DFT results

GaLaPt₂ in P6₃/mmc
functional: DFT-r2SCAN
average volume per atom: 21 Å³/atom

RaS₃Sr₂ in P-3m1, neutral S vacancy (V_{S}) (next to 6 Sr), 24-atom cell
functional: DFT (LDA)
remark: doubtful
net spin magnetisation per cell: 0.333 μB
largest atomic spin magnetic moment: 0.009 μB

RbCuO2 in Cmcm, (100) surface, 7.3 Å film
functional: DFT-HSE06
electron affinity χ: 2.5 eV

Cu in Fm-3m, substitutional Ga (Ga_{Cu}), 1 in 27
functional: OFR2
density of electronic states g(E) within roughly 0.4 eV on either side of the Fermi level: 0.284 states/eV per atom

Ag₃Al₅ in P2/m, neutral Al on the Ag site (Al_{Ag}) (next to 5 Ag and 7 Al), 32-atom cell
functional: optB88-vdW
density of electronic states g(E) within roughly 0.4 eV on either side of the Fermi level: 0.309 states/eV per atom

Cd₂IP₃ in C2/c, (010)-oriented surface, 9.3 Å film
functional: DFT-r2SCAN
E_vac − E_VBM: 4.6 eV

Pd₇Ta in C2/m, neutral Pd vacancy (V_{Pd}) (next to 10 Pd and 2 Ta), 32-atom cell, Pd-rich
functional: DFT-PBEsol
formation energy E_f: 2.1 eV

AsRu₅Ta₂ in Pbam, (100)-oriented surface, 5.4 Å film
functional: DFT-HSE06
remark: doubtful: it includes the strain energy of another functional's geometry
surface energy γ: 2.8 J m⁻²

Si₇Sn₃ in Imm2
functional: DFT-HSE06
density of electronic states g(E) within roughly 0.4 eV on either side of the Fermi level: 0.056 states/eV per atom

AgAuGaSc in F-43m, (110)-oriented surface, 6.9 Å film
functional: r2SCAN+SOC
calculated electronic band gap: 0.0 eV

LaZr₈ in I4/mmm, (001)-oriented surface, 4.5 Å film
functional: DFT-HSE06
calculated electronic band gap: 0.0 eV

Pt₂S₂SeTe in P2/m, neutral Se vacancy (V_{Se}), 24-atom cell
functional: r2SCAN-L
density of electronic states g(E) within roughly 0.4 eV on either side of the Fermi level: 0.343 states/eV per atom